Computed values

Q: What does r²SCAN give for an O atom (bonded to 1 In, 1 Ga and 1 Zn; to 2 In and 2 Zn without the defect; 3.18 Å from the defect) at an O vacancy (charge +2; the missing O was bonded to 1 In and 2 Ga; nearest metals In at 1.9 Å, Ga at 2.2 Å, Ga at 2.7 Å, Ga at 3.4 Å and Ga at 3.5 Å) in amorphous In-Ga-Zn oxide (In:Ga:Zn = 3:2:1) (remark: not checked against measurements; a learned potential made the glass; includes a lasting rearrangement of the glass; without the cell's charged background, about 0.2 eV higher per unit of positive charge; with the core hole its sign may differ)?
A: The initial-state contribution to the O 1s binding energy shift from the average over O atoms in the defect-free film is -0.36 eV and the O 1s BE shift (initial state only, same atom, defective minus pristine) is -0.36 eV.